At the HSE06 at r2SCAN's lattice level, the H interstitial adjacent to the O self-interstitial in ZnGaInO4 (P2/m) (Ga and Zn ordered in rows, charge -1, C1 but nearly Cs symmetry, local vibrational mode: the 3rd highest of 4 found about its light atoms) (remark: its lab check passed, but had no case like this; the defect has a further local mode, which wasn't calculated) shows a harmonic wavenumber of 809 1/cm. At the r²SCAN level, Ta- and N-doped o-ZrO2 (Pca2₁), Ta on 3.12% of cation sites and N on 1.56% of anion sites (stress-free, one quasi-random Zr31TaO63N cell, single domain, axis 1 the long one and 3 along the polarization as counted from fluorite) (remark: not checked against measurements) shows a C11 of 351 GPa, a C22 of 389 GPa, a C33 of 385 GPa, a C23 of 127 GPa, a C13 of 101 GPa and a C12 of 133 GPa.